- amorphous InGaZnO4 (cooled at 3 K/ps), O atom (bonded to 2 Ga and 1 Zn at 1.86 to 1.94 Å), defect-free, quenched sample 1: HSE06 on r2SCAN geometries (remark: such values missed their lab check; a learned potential made the glass) quadrupole coupling C_Q of ¹⁷O 4.50 MHz